[DFT-PBE] RuCoIr2Si8 (No. 10): volume per atom = 14.8 Å³ per atom
[DFT-PBEsol] CsNaNb2O6 (P4/mmm): wavenumber of the lowest-lying optical phonon at the Brillouin zone centre (negative if imaginary) = -256.3 cm⁻¹, ⟨ε_∞⟩ = 6.992, mean long-wavelength refractive index = 2.644